* CsZnP (P-6m2), uniaxial strain ε = -2.4% along [1-100]: GGA-PBEsol (remark: doubtful) mean electron mass 0.20 electron masses
* C₄H₇N₃Te₂ (P2₁/c): rVV10 (remark: doubtful: the gap is so narrow that the bands may be inverted) mean electron mass 0.21 electron masses
* ScInS₂ (P6₃/mmc): LDA mean electron mass 0.41 electron masses
* SrCu₂O₂ (I4₁/amd), under uniaxial strain of +2.25% in the [110] direction, other dimensions fixed: LDA (remark: doubtful: the differences between the cells may be largely numerical noise or rounding) mean electron mass 1.15 electron masses
* SrTa2O6 (C2/m), +0.5% biaxial strain in the (100) plane: BEEF-vdW mean electron mass 1.22 electron masses
* Ge₃Si₃N₈ (R3): GGA-PBEsol mean electron mass 0.36 electron masses
* Sr₂TeCl₂ (P-3m1): r²SCAN+rVV10 mean electron mass 0.53 electron masses
* AuYO₂ (R-3m): LDA (remark: doubtful) mean electron mass 0.37 electron masses
* CdIn₄P₄S (R3m), (0001) biaxial strain, ε = +2%: PBEsol+D3 mean electron mass 0.04 electron masses
* PdPtSe₂O₆ (P-1), uniaxial strain ε = -2% along [001]: rev-vdW-DF2 mean electron mass 1.48 electron masses
* CaBAsO₅ (P3₁21), at the lattice parameters of CaBPO₅: GGA-PBEsol mean electron mass 0.57 electron masses
* scheelite SrWO4 (I41/a), +4.5% shear strain between [001] and [100]: GGA-PBEsol mean electron mass 2.95 electron masses